First-principles data

NiO₃PScSr₂ [#129] was studied in r2SCAN, where its electrons per atom (filled shells, Ni 3d) equals 8.9, its band centre from the Fermi level (filled shells, Ni 3d) equals -2.49 eV, its electrons per atom (filled shells, Sc 3d) equals 1.3, its band centre from the Fermi level (filled shells, Sc 3d) equals -4.51 eV, its electrons per atom (filled shells, P 3p) equals 4.1 and its band centre from the Fermi level (filled shells, P 3p) equals -3.97 eV.

H₆Rb₂Zr [#40] was studied in HSE06, where its calculated least direct gap equals 4.05 eV and its calculated band gap with spin-orbit coupling equals 4.05 eV.